{"compound": "rhombohedral Al₄C₃", "system": "+3.38% [11̄00]/[0001] shear strain", "method": "HSE06", "calculated band gap [eV]": 2.1, "experiment": "unstrained Al4C3 (R-3m): band gap = 3.0 eV (approximate value)"}
{"compound": "AgAuBi₂Sr₂", "space_group": "Cm", "method": "PBEsol", "calculated band gap [eV]": 0.0}
{"compound": "AsGaInP", "space_group": "Pm", "method": "B3LYP", "calculated band gap [eV]": 1.3}
{"compound": "LiMgSr₂", "space_group": "P4mm", "method": "HSE06", "calculated band gap [eV]": 0.0}
{"compound": "GeO₄Zr", "space_group": "Cmmm", "method": "HSE06", "calculated band gap [eV]": 3.1}
{"compound": "O₆TaVZn", "space_group": "P1", "method": "HSE06", "calculated band gap [eV]": 4.3}
{"compound": "bismuthinite (Bi₂S₃)", "space_group": "Pnma", "system": "uniaxial [001] strain of -2.4%", "method": "SCAN+rVV10", "calculated band gap [eV]": 1.5, "experiment": "unstrained Bi2S3 (orthorhombic, Pnma): band gap = 1.25 eV"}
{"compound": "Hf2NbVN2", "space_group": "Pm", "method": "PBEsol+DMFT", "calculated band gap [eV]": 0.0}
{"compound": "cubic GaN", "system": "uniaxial [111] strain of +3%", "method": "MS-B86bl", "calculated band gap [eV]": 1.5, "experiment": "unstrained GaN (zinc-blende, F-43m): band gap = 3.27 eV (approximate value)"}
{"compound": "Al₅In₂Sb₇", "space_group": "I4̄m2", "method": "HISS+SOC", "calculated band gap [eV]": 1.5}
{"compound": "TlTeS", "space_group": "P1", "system": "+2.25% biaxial strain in the (001) plane, other dimensions held", "method": "HSE06", "calculated band gap [eV]": 1.8}
{"compound": "MgZnO2", "space_group": "P4/nmm", "system": "+3% uniaxial strain along [100], other dimensions held", "method": "revM11", "calculated band gap [eV]": 9.7, "experiment": "Mg0.5Zn0.5O (alloy): band gap = 4.5 eV (film, metastable solid solution)"}
{"compound": "Al₂Te₅", "space_group": "Cmc2₁", "system": "+1% (001) biaxial strain", "method": "GLLB-SC", "calculated band gap [eV]": 1.9}
{"compound": "antifluorite Mg₂Si", "method": "HSE06", "calculated band gap [eV]": 0.6, "experiment": "band gap = 0.77 eV (cubic)"}
{"compound": "AlCsSe₃", "space_group": "Cc", "system": "-0.8% (001) biaxial strain", "method": "B3LYP", "calculated band gap [eV]": 3.1}
{"compound": "GaSbSn", "space_group": "P3̄m1", "method": "LDA", "calculated band gap [eV]": 0.0}